With GGA-PBE, we obtain for C<sub>Si</sub> (site 1 of 2) in ordered Ge<sub>0.75</sub>Si<sub>0.25</sub> in P3m1 (substituted fraction x = 1/8) a lattice constant a of 3.975 Å, a lattice constant c of 13.01 Å, a mean distance from the doped site to its 4 nearest neighbours of 2.156 Å and a change in volume per atom of -2.952 %.
With GGA-PBEsol, we obtain for the cobalt palladium silicide Co<sub>3</sub>PdSi<sub>4</sub> in R3 a lattice constant a of 6.323 Å and a lattice constant c of 7.872 Å.